Simulation summary

We ran a tunnelling model on HSE06 with spin–orbit coupling on substitutional Ga on Si site 1 of plane 2, with 4 Si nearest neighbors, in sample 23 of an amorphous Ti0.50Si0.50 contact to Si and found that its log10 of the specific contact resistance in Ω cm² is -8.97.
We ran a tunnelling model on HSE06 with spin–orbit coupling on substitutional Sb on Si site 2 (2 Ge and 2 Si neighbors) in layer 1 of the a-Ti0.50(Si,Ge)0.50/Si0.5Ge0.5 interface (sample 11) and found that its log10 of the specific contact resistance in Ω cm² is -9.19.
When the S dopant occupying Si site 3 in plane 2 of an amorphous Ti0.50Si0.50 contact to Si (3 Ti and 3 Si nearest neighbors, sample 11) is calculated with a tunnelling model on HSE06 with spin–orbit coupling, the log10 of the specific contact resistance in Ω cm² is -9.07.
We ran a tunnelling model on HSE06 with spin–orbit coupling on Ga for Si in plane 2 (site 1, with 1 Ge and 3 Si as neighbours) at a contact of amorphous Ti0.50(Si,Ge)0.50 on Si0.5Ge0.5, sample 13 and found that its log10 of the specific contact resistance in Ω cm² is -9.02.
When substitutional Al on Si site 1 of plane 2, with 4 Si nearest neighbors, in sample 2 of an amorphous Ti0.33Si0.67 contact to Si is calculated with a tunnelling model on HSE06 with spin–orbit coupling, the log10 of the specific contact resistance in Ω cm² is -8.97.
When sample 7 of the contact of amorphous Ti0.50(Si,Ge)0.50 on Si0.5Ge0.5 with Ge replaced by As at plane 1, site 2 (2 Ge and 2 Si neighbours) is calculated with a tunnelling model on HSE06 with spin–orbit coupling, the log10 of the specific contact resistance in Ω cm² is -9.29.
We ran a tunnelling model on HSE06 with spin–orbit coupling on substitutional P on Si site 1 (3 Ge and 1 Si neighbors) in layer 1 of the a-Ti0.50(Si,Ge)0.50/Si0.5Ge0.5 interface (sample 15) and found that its log10 of the specific contact resistance in Ω cm² is -8.93.
We ran a tunnelling model on HSE06 with spin–orbit coupling on Sb for Si in plane 1 (site 1, with 1 Ni and 3 Si as neighbours) at a contact of amorphous Ni0.50Si0.50 on Si, sample 4 and found that its log10 of the specific contact resistance in Ω cm² is -8.84.
We ran a tunnelling model on HSE06 with spin–orbit coupling on the B dopant occupying Si site 2 in plane 2 of an amorphous Ti0.50Si0.50 contact to Si (1 Ti and 3 Si nearest neighbors, sample 16) and found that its log10 of the specific contact resistance in Ω cm² is -8.92.
We ran a tunnelling model on HSE06 with spin–orbit coupling on a-Ti0.33(Si,Ge)0.67/Si0.5Ge0.5 contact sample 4 with Sn incorporated on Ge site 4 (layer 2, neighbouring atoms: 1 Ti, 3 Ge, 1 Si) and found that its log10 of the specific contact resistance in Ω cm² is -8.94.
We ran a tunnelling model on HSE06 with spin–orbit coupling on substitutional Sn on Si site 1 of plane 4, with 4 Si nearest neighbors, in sample 3 of an amorphous Mo0.33Si0.67 contact to Si and found that its log10 of the specific contact resistance in Ω cm² is -8.62.
We ran a tunnelling model on HSE06 with spin–orbit coupling on sample 3 of the contact of amorphous Ni0.50(Si,Ge)0.50 on Si0.5Ge0.5 with Ge replaced by P at plane 3, site 2 (3 Ge and 1 Si neighbours) and found that its log10 of the specific contact resistance in Ω cm² is -9.13.
When Sb for Si in plane 3 (site 4, with 4 Si as neighbours) at a contact of amorphous Ti0.50Si0.50 on Si, sample 14 is calculated with a tunnelling model on HSE06 with spin–orbit coupling, the log10 of the specific contact resistance in Ω cm² is -9.22.
When a-Ti0.50(Si,Ge)0.50/Si0.5Ge0.5 contact sample 4 with In incorporated on Ge site 2 (layer 1, neighbouring atoms: 2 Ti, 2 Ge, 2 Si) is calculated with a tunnelling model on HSE06 with spin–orbit coupling, the log10 of the specific contact resistance in Ω cm² is -8.93.
We ran a tunnelling model on HSE06 with spin–orbit coupling on the Se-doped a-Ti0.50(Si,Ge)0.50 contact on Si0.5Ge0.5 (wide sample 3, dopant on Ge site 7 in layer 1, coordination 3 Ti + 2 Ge + 1 Si) and found that its log10 of the specific contact resistance in Ω cm² is -8.90.
When substitutional S on Si site 1 (2 Ge and 2 Si neighbors) in layer 1 of the a-Ti0.50(Si,Ge)0.50/Si0.5Ge0.5 interface (sample 11) is calculated with a tunnelling model on HSE06 with spin–orbit coupling, the log10 of the specific contact resistance in Ω cm² is -8.63.
When substitutional In on Si site 4 of plane 3, with 4 Si nearest neighbors, in sample 2 of an amorphous Ti0.33Si0.67 contact to Si is calculated with a tunnelling model on HSE06 with spin–orbit coupling, the log10 of the specific contact resistance in Ω cm² is -9.23.
We ran a tunnelling model on HSE06 with spin–orbit coupling on sample 2 of the a-Ti0.33(Si,Ge)0.67/Si0.5Ge0.5 contact stack with B-for-Ge substitution in the amorphous layer (site 1, local environment: 1 Ti, 4 Ge) and found that its log10 of the specific contact resistance in Ω cm² is -9.13.
We ran a tunnelling model on HSE06 with spin–orbit coupling on the B dopant occupying Si site 1 in plane 1 of an amorphous Co0.50Si0.50 contact to Si (3 Co and 2 Si nearest neighbors, sample 1) and found that its log10 of the specific contact resistance in Ω cm² is -8.98.
When substitutional P on Si site 1 of plane 1, with 4 Si nearest neighbors, in sample 3 of an amorphous Ti0.33Si0.67 contact to Si is calculated with a tunnelling model on HSE06 with spin–orbit coupling, the log10 of the specific contact resistance in Ω cm² is -9.25.